Simulation summary

We ran HSE06-D3(BJ)//r2SCAN+rVV10 on the etch reaction HfO2(s) + 4 iPrOH(g) → Hf(OiPr)4(g) + 2 H2O(g) of bulk solid HfO₂ (space group P21/c) (remark: only r2SCAN+rVV10 has a lab check's verdict) and found that its overall ΔE per removed atom is 1.80 eV.
When the reaction Ga* + 3 F* + H2(g) → Ga vacancy + GaHF2(g) + HF(g) at a top Ga atom (originally bonded to 3 F and 2 O) on fluorinated (010)-oriented beta-phase Ga₂O₃, fluorine areal density 11.6×10¹⁴ cm⁻² (1.37 nm² cell) is calculated with HSE06-D3(BJ)//r2SCAN+rVV10 (remark: r2SCAN+rVV10 missed its lab check on which materials etch; the surface is metastable, as it has a lower form), the overall ΔE per removed atom is 4.54 eV.
We ran ωB97M-V//r2SCAN+rVV10 on the reaction Zn* + 2 F* + PMe3(g) → Zn vacancy + ZnF2(PMe3)(g) at a top Zn atom (originally bonded to 4 F and 1 O) on F-terminated wurtzite ZnO(101̄0) with 11.9 F/nm² (1.34 nm² cell) (remark: not checked against measurements; the surface is metastable, as it has a lower form) and found that its overall ΔE per removed atom is 1.69 eV.
We ran r2SCAN+rVV10 on the etch reaction ZrF4(s) + 2 Hhfac(g) → ZrF2(hfac)2(g) + 2 HF(g) of bulk ZrF4 (space group C2/c) and found that its overall ΔE per removed atom is 2.17 eV.
When the reaction Zr* + 4 F* + 2 HBr(g) → Zr vacancy + ZrF2Br2(g) + 2 HF(g) at a top Zr atom (originally bonded to already come out onto the surface, 6.4 Å from its site, and has 6 F) on surface-fluorinated monoclinic ZrO₂(1̄11) (F coverage: 18.0 atoms/nm²) (in a rebuilt form of the surface, 1.33 nm² cell) is calculated with RPBE//r2SCAN+rVV10 (remark: r2SCAN+rVV10 missed its lab check on which materials etch; the surface has many rebuilt forms, and lower ones may exist; the surface is metastable, as it has a lower form), the overall ΔE per removed atom is 1.37 eV.
We ran rev-vdW-DF2//r2SCAN+rVV10 on the etch reaction GaF3(s) + TMEDA(g) → GaF3(TMEDA)(g) (TMEDA = tetramethylethylenediamine) of bulk solid GaF₃ (space group R-3c) (remark: only r2SCAN+rVV10 has a lab check's verdict) and found that its overall ΔE per removed atom is 0.19 eV.
We ran RPBE//r2SCAN+rVV10 on the reaction La* + 3 F* + THF(g) → La vacancy + LaF3(THF)(g) at a top La atom (originally bonded to 9 F) on LaF3(0001) (1.33 nm² cell) (remark: not checked against measurements) and found that its overall ΔE per removed atom is 2.36 eV.
When the etch reaction ScF3(s) + Hacac(g) → ScF2(acac)(g) + HF(g) of bulk solid ScF₃ (space group Pm-3m) is calculated with RPBE//r2SCAN+rVV10 (remark: only r2SCAN+rVV10 has a lab check's verdict), the overall ΔE per removed atom is 1.81 eV.
When the reaction Al* + 3 F* + SiBr4(g) → Al vacancy + AlF2Br(g) + SiFBr3(g) at a top Al atom (originally bonded to 5 F) on amorphous AlF3 (1.39 nm² cell) is calculated with r2SCAN+rVV10 (remark: this method missed its lab check on which materials etch; one site of one small amorphous model), the overall ΔE per removed atom is 4.06 eV.
We ran rev-vdW-DF2//r2SCAN+rVV10 on the reaction Al* + 3 F* + SiBr4(g) → Al vacancy + AlF2Br(g) + SiFBr3(g) at a top Al atom (originally bonded to 3 F and 3 O) on fluorinated alpha-Al₂O₃(0001), 10.2 F/nm² (in a rebuilt form of the surface, 1.37 nm² cell) (remark: r2SCAN+rVV10 missed its lab check on which materials etch; the starting site has a lower form; the surface has many rebuilt forms, and lower ones may exist) and found that its overall ΔE per removed atom is 3.79 eV.
We ran ωB97M-V//r2SCAN+rVV10 on the etch reaction 1/2 In2O3(s) + 3 HCl(g) + 2 NMe3(g) → InCl3(NMe3)2(g) + 1.5 H2O(g) of bulk In2O3 (space group Ia-3) (remark: only r2SCAN+rVV10 has a lab check's verdict) and found that its overall ΔE per removed atom is -2.87 eV.
When the reaction Hf* + 4 F* + iPrOH(g) → Hf vacancy + HfF3(OiPr)(g) + HF(g) at a top Hf atom (originally bonded to 6 F) on HfF₄ (100) (1.52 nm² cell) is calculated with r2SCAN+rVV10 (remark: this method missed its lab check on which materials etch), the overall ΔE per removed atom is 3.99 eV.
We ran r2SCAN+rVV10 on the reaction Al* + 3 F* + 3 HI(g) → Al vacancy + AlI3(g) + 3 HF(g) at a top Al atom (originally bonded to 4 F and 2 O) on amorphous AlOF (in a rebuilt form of the surface, 1.39 nm² cell) (remark: this method missed its lab check on which materials etch; one site of one small amorphous model) and found that its overall ΔE per removed atom is 6.54 eV.
When the etch reaction MgCl2(s) + pyridine(g) → MgCl2(py)(g) (py = pyridine) of bulk solid MgCl₂ (space group R-3m) is calculated with RPBE//r2SCAN+rVV10 (remark: only r2SCAN+rVV10 has a lab check's verdict), the overall ΔE per removed atom is 0.37 eV.
When the reaction Zr* + 4 F* + 2 Al(CH3)3(g) → Zr vacancy + ZrF2(CH3)2(g) + 2 AlF(CH3)2(g) at a top Zr atom (originally bonded to 6 F) on beta-ZrF₄ (1̄11) (1.80 nm² cell) is calculated with ωB97M-V//r2SCAN+rVV10 (remark: r2SCAN+rVV10 missed its lab check on which materials etch), the overall ΔE per removed atom is 3.28 eV.
When the etch reaction MgF2(s) + CH3OH(g) → MgF(OCH3)(g) + HF(g) of bulk solid MgF₂ (space group P42/mnm) is calculated with RPBE//r2SCAN+rVV10 (remark: only r2SCAN+rVV10 has a lab check's verdict), the overall ΔE per removed atom is 3.75 eV.